Computed values

Q: What does PET-OMat-S (machine-learned potential) give for Ca1 O8 W2 Zn1 in I4̄ (remark: doubtful: the cell and its end members may not have kept one structure)?
A: The energy of mixing from CaWO4 and ZnWO4 in the I41/a structure is 37.44 meV/atom.